compound  system  method  remark  mean reaction energy, ΔE<sub>rxn</sub>, per molecule [eV]
Rh (111), bare  full inhibitor layer of (dimethylamino)trimethylsilane (bound by SiMe3(NMe2) → SiC5H14N* + ½ H2), A = 0.99 nm², θ = 2.0 molecules nm⁻²  optB88-vdW//r2SCAN+rVV10  r2SCAN+rVV10 missed its lab check on layers' densities and losses; its electronic state is in doubt  -0.70
W (110), bare  full inhibitor layer of aniline (bound by aniline → C6H6N* + ½ H2), A = 1.48 nm², θ = 2.7 molecules nm⁻²  RPBE//r2SCAN+rVV10  r2SCAN+rVV10 missed its lab check on layers' densities and losses  -0.50